When CdIn2SnAs2P2 [Fmm2] is calculated with PBEsol+D3(BJ), the CdIn2SnAs4–CdIn2SnP4 mixing energy (I-42m endmembers as reference) is 4.503 meV per atom.